Cu₂MgI₄ (#111) was studied in r²SCAN+rVV10, where its V/N equals 31.7 Å³ per atom. Within DFT (r2SCAN), HfCuZn11 (C2/m) is found to have a 11 component of the elastic stiffness tensor in Voigt notation of 173 GPa, a 12 component of the elastic stiffness tensor in Voigt notation of 76.2 GPa, a 13 component of the elastic stiffness tensor in Voigt notation of 74.5 GPa, a 22 component of the elastic stiffness tensor in Voigt notation of 185 GPa, a 23 component of the elastic stiffness tensor in Voigt notation of 85.2 GPa and a 33 component of the elastic stiffness tensor in Voigt notation of 191 GPa. monoclinic FeAsO4 (P21/c) was studied in r²SCAN+U, where its Weiss constant θ equals -168 K. Within DFT (r2SCAN), hafnium diphosphide (#129) is found to have a volume-specific absorption cross-section σ_abs/V of a small sphere in H₂O (400–700 nm) of 10 μm²/μm³ and a volume-specific absorption cross-section σ_abs/V of a small sphere in H₂O (700–1350 nm) of 5.6 μm²/μm³. La2NiZn3Ga4 (P-4m2) was studied in DFT (r2SCAN), where its compression modulus equals 86 GPa. Within r²SCAN+rVV10, Sn-119 Moessbauer spectrometry of In₁₂SnBi₇ (#148) is found to have a Sn isomer shift δ (vs. CaSnO₃ or SnO₂) of 2.93 mm/s and a Sn quadrupole splitting of 0.02 mm/s. Within DFT (r2SCAN), Mg₇Pd₂Ga₂ (#12) is found to have a maximum ρλ over the transport axes of 19.1 ×10⁻¹⁶ Ω m². Cs₂Cu₃HfF₁₂ (#166) was studied in hybrid DFT (HSE06), where its largest absolute integrated magnetization in any Cu atomic sphere equals 0.82 Bohr magnetons.